## Na2AuSb (space group No. 63)
r²SCAN+rVV10 results
shear modulus μ: 16.3 GPa
E-modulus: 41.4 GPa
Poisson's ratio ν: 0.27
ρ_calc: 6.03 g/cm3
bulk modulus −V(∂P/∂V): 29.6 GPa
universal anisotropy factor A_U: 1.5

## TaVRuGa (space group No. 216)
r2SCAN results
local magnetic moment on Ta: 0.03 Bohr magnetons
local magnetic moment on V: 2.24 Bohr magnetons
local magnetic moment on Ru: 0.28 Bohr magnetons

## RbUBS4 (space group P21/m)
r²SCAN shifted to the HSE06 gap results
calculated absorption onset energy minus bandgap: 0.06 eV
direct absorption onset at α = 10 μm⁻¹: 3.36 eV
direct absorption coefficient at 589 nm: 0.53 per μm
theoretical maximum power conversion efficiency of a 0.5 μm thick solar cell from direct absorption: 18.3 %

## ordered CdTe0.5S0.5 (space group No. 156)
r²SCAN+rVV10 results
hydrostatic pressure coefficient of the energy gap: 14.0 meV/GPa
calculated V(dE_g/dV): -0.70 eV
calculated change in the smallest direct energy gap per unit volumetric strain: -0.70 eV
bulk modulus −V(∂P/∂V): 49.9 GPa

## VRhAs (space group No. 62)
r2SCAN results
second-order elastic constant C11: 236 GPa
second-order elastic constant C12: 114 GPa
second-order elastic constant C13: 111 GPa
second-order elastic constant C22: 281 GPa
second-order elastic constant C23: 128 GPa
second-order elastic constant C33: 328 GPa

## Gd2O3 (space group R-3c)
r2SCAN results
enthalpy of formation: -3.67 eV atom⁻¹
observed: Gd2O3 (Ia-3): formation enthalpy = -1817.1 kJ/mol, or -3.7666 eV/atom (298 K)

## Nb4ZnInC2 (space group P-6m2)
r2SCAN results
remark: metallic, and in good metals electrons carry most of the heat
carrier thermal conductivity at 300 K according to the Wiedemann–Franz law: 18 W/(m K)
B/G ratio: 1.63
longitudinal speed of sound: 6.25 km s⁻¹
sound velocity v_T (shear mode): 3.63 km s⁻¹
Debye-averaged speed of sound: 4.02 km s⁻¹
characteristic Debye temperature Θ: 484 K
amorphous limit of the lattice thermal conductivity: 1.2 W/(m K)

## Cs2RbMg2Br7 (space group No. 139)
r²SCAN+rVV10 results
electron DOS effective mass: 0.45 m0
300 K effective density of conduction-band states N_C: 7.7e+18 cm^-3
energy of the next conduction band above the lowest one: 0.85 eV
hole effective mass: 4.8 m0
hole density-of-states effective mass: 14 m0
VB effective density of states at 300 K: 1.3e+21 cm^-3